Computed values

1. RuInO₄(010) surface (P2/c, no. 13), thickness t = 11.4 Å: optB88-vdW (remark: not the ground state) density of electronic states g(E) within roughly 0.2 eV on either side of the Fermi level 0.679 states/eV per atom, degree of spin polarisation around E_F 14.57 %, highest spin moment of any atom 1.241 Bohr magnetons
2. Nb2CoNi3 (P63/mmc), (10-10) surface, 12.3 Å film: PBEsol density of electronic states g(E) within roughly 0.2 eV on either side of the Fermi level 1.399 states/eV per atom, degree of spin polarisation around E_F -2.12 %, highest spin moment of any atom 0.526 Bohr magnetons
3. AgCu₂(112̄0) surface (P3̄m1, no. 164), thickness t = 5.4 Å: r²SCAN (remark: doubtful: the k-mesh, or the interpolation on it, may be too coarse) density of electronic states g(E) within roughly 0.2 eV on either side of the Fermi level 0.333 states/eV per atom
4. Nb₂Co₃Zn₂(101̄1) surface (R3̄m, no. 166), thickness t = 10.7 Å: r²SCAN density of electronic states g(E) within roughly 0.2 eV on either side of the Fermi level 0.496 states/eV per atom, degree of spin polarisation around E_F 16.81 %, highest spin moment of any atom 1.520 Bohr magnetons
5. TiTa2NbC4 (P4/mmm), (110) surface, 4.4 Å film: r²SCAN density of electronic states g(E) within roughly 0.2 eV on either side of the Fermi level 0.381 states/eV per atom
6. Au₃GeSb(010) surface (P1̄, no. 2), thickness t = 18.7 Å: HSE06 (remark: doubtful) density of electronic states g(E) within roughly 0.2 eV on either side of the Fermi level 0.315 states/eV per atom
7. TiTa(001) surface (P4/nmm, no. 129), thickness t = 19.3 Å: LDA density of electronic states g(E) within roughly 0.2 eV on either side of the Fermi level 1.711 states/eV per atom
8. Co2PdNi3 (C2/m), (010) surface, 11.4 Å film: r²SCAN (remark: doubtful) density of electronic states g(E) within roughly 0.2 eV on either side of the Fermi level 0.917 states/eV per atom
9. LaRhGa (P4/nmm, no. 129): HSE12s density of electronic states g(E) within roughly 0.2 eV on either side of the Fermi level 0.637 states/eV per atom
10. Ca₂MnBiO₆(010) surface (C2/m, no. 12), thickness t = 8.3 Å: HSE06 (remark: not the ground state) density of electronic states g(E) within roughly 0.2 eV on either side of the Fermi level 0.089 states/eV per atom, degree of spin polarisation around E_F 100 %, highest spin moment of any atom 2.894 Bohr magnetons
11. Sr6RhGa2 (P-62m), (10-10) surface, 15.3 Å film: PBEsol density of electronic states g(E) within roughly 0.2 eV on either side of the Fermi level 0.864 states/eV per atom
12. PtPd₈Sn₂(001) surface (Immm, no. 71), thickness t = 17.8 Å: HISS density of electronic states g(E) within roughly 0.2 eV on either side of the Fermi level 0.342 states/eV per atom